DFT results

formula, symmetry, system, functional, remark, isotropic hyperfine parameter a for ²⁷Al [MHz], axial part b of the aluminum-27 hyperfine interaction (A∥ = A_iso + 2b) [MHz]
wurtzite AlN, -, "H-Ti pair (H_i–Ti_Al), charge +1, spin 1/2, about Cs symmetry, nucleus: Al with 4 N at 1.89 to 1.90 Å, 3.2 Å from the atom with the most spin, mean of 2 alike", DD-PBE0 on HSE06 geometries, this charge is never the stable one; the isotropic part lacks core polarization, 3.60, 0.66
alpha-Al2O3, #167, "H-Zn pair (H_i–Zn_Al), charge +1, spin 1/2, about C1 symmetry, nucleus: Al with 6 O at 1.84 to 1.95 Å, 1.93 Å from the atom with the most spin", PBEsol on HSE06 geometries, the isotropic part lacks core polarization, -11.8, 0.63